Simulation summary

We ran B2GP-PLYP-D3(BJ)//ωB97X-D3(BJ) on gas-phase negative ion formation via e⁻ + NiClBr → NiCl⁻ + Br (remark: not checked against measurements; a ground state's spin is unsure) and found that its thermochemical threshold energy at 0 K is 2.06 eV. When the etch step SF6(g) → F (on 1 Zr) + F (on 2 Zr) + SF4 (on 1 Zr), where the SF4 is held only through its F, with no bond from its S to the surface (SF6 breaking its S-F bond) on bare monoclinic ZrO2(-111) (1.33 nm² cell) is calculated with r²SCAN+rVV10 (remark: its electronic state is in doubt), the Bader charge of the reacting Zr atom at the transition state is 2.65 e, the Bader charge of the reacting O atom at the transition state is -1.12 e, the Bader charge of the reacting S atom at the transition state is 2.93 e and the Bader charge of the reacting F atom at the transition state is -0.65 e. We ran RPBE on Fe (Im-3m) (under (001)[100] shear, all other stress components relaxed) (remark: the same calculation in PBEsol missed its lab check; functionals differ widely for this metal) and found that its ideal shear strength (first peak of the true stress) is 12.7 GPa. When the removal of one surface atom as SiBr(g) on initially bare Si0.5Ge0.5(100), with buckled dimers (p(2×2)), after adsorbing 3.3 Br per nm² (periodic surface cell, 1.23 nm² in area) is calculated with rev-vdW-DF2//r²SCAN+rVV10 (remark: not checked against measurements; an upper bound; one random arrangement of the alloy), the removal energy (at the easiest site found, with any ligands taken from the surface) is 4.49 eV.